Computed values

[rev-vdW-DF2] Al₂SeS (P-6m2), neutral V_S, 32-atom cell: computed maximum gap around the Fermi energy = 0.673 eV, computed E_LUMO − E_HOMO = 0.673 eV
[HSE06@PBE] CaFCl (P4/nmm), neutral V_Cl, under +0.75% of biaxial strain in the (001) plane, 24-atom cell: computed maximum gap around the Fermi energy = 5.059 eV, computed E_LUMO − E_HOMO = 1.071 eV, max. atomic spin moment m_s = 0.022 μ_B
[PBE0] SnGe₂SiO₈ (P2), neutral Si_Ge (site 1 of 2), 24-atom cell: computed maximum gap around the Fermi energy = 4.877 eV, computed E_LUMO − E_HOMO = 4.877 eV
[HSE06@PBE] Mg₉Te₈S (Cm), close pair: computed maximum gap around the Fermi energy = 3.079 eV, computed E_LUMO − E_HOMO = 3.079 eV
[DFT-HSE06] AlGaMgO₄ (R3m): computed maximum gap around the Fermi energy = 4.437 eV, computed E_LUMO − E_HOMO = 4.437 eV
[DFT-PBEsol] GeCrTe3, sheet: computed maximum gap around the Fermi energy = 0.216 eV, computed E_LUMO − E_HOMO = 0.216 eV
[DFT-PBEsol] Sn2GeSiO8 (Cmm2): computed maximum gap around the Fermi energy = 1.427 eV, computed E_LUMO − E_HOMO = 1.427 eV
[WC] willemite-II silicon nitride: computed maximum gap around the Fermi energy = 3.994 eV, computed E_LUMO − E_HOMO = 3.994 eV; vs experiment: Si3N4 (amorphous): band gap = 5.0 eV (approximate value)
[DFT-PBE] InGa₃Al₂P₆ (P1), neutral V_Al (site 2 of 2), 24-atom cell: computed maximum gap around the Fermi energy = 1.012 eV, computed E_LUMO − E_HOMO = 0.000 eV
[PBEsol0] Mg4ZnO5 (R-3m), neutral O vacancy (site 3 of 3), 40-atom cell (remark: doubtful): computed maximum gap around the Fermi energy = 2.738 eV
[B3LYP+D3(BJ)] HfNCl (R-3m), O substituting for Cl, under +1.6% of biaxial strain in the (0001) plane (on the ordered crystal's own axes), 25% O: computed maximum gap around the Fermi energy = 1.732 eV, computed E_LUMO − E_HOMO = 0.675 eV, total spin moment m_s of the cell = 1 μ_B, max. atomic spin moment m_s = 0.380 μ_B; vs experiment: undoped HfNCl (β, R-3m): band gap = 3.5 eV (indirect, approximate)
[DFT-PBE] magnesium oxide (Pm-3n): computed maximum gap around the Fermi energy = 2.903 eV, computed E_LUMO − E_HOMO = 2.903 eV; vs experiment: MgO (rocksalt, Fm-3m): band gap = 7.77 eV (300 K)
[DFT-PBEsol] tetragonal rutile tin dioxide, neutral V_O, 24-atom cell: computed maximum gap around the Fermi energy = 1.071 eV, computed E_LUMO − E_HOMO = 1.071 eV; vs experiment: undoped SnO2 (P42/mnm): band gap = 3.6 eV (bulk)
[PBE0] In2GaAlN4 (P3m1), neutral In vacancy (site 1 of 2), 32-atom cell: computed maximum gap around the Fermi energy = 1.775 eV, computed E_LUMO − E_HOMO = 1.775 eV, total spin moment m_s of the cell = 3 μ_B, max. atomic spin moment m_s = 0.668 μ_B
[DFT (LDA)] BiSbTe₃ (R3m), Zn_Sb, 1 in 7: computed maximum gap around the Fermi energy = 0.410 eV, computed E_LUMO − E_HOMO = 0.000 eV
[HSE06@PBE] In₂BrI (Amm2): computed maximum gap around the Fermi energy = 1.720 eV, computed E_LUMO − E_HOMO = 1.720 eV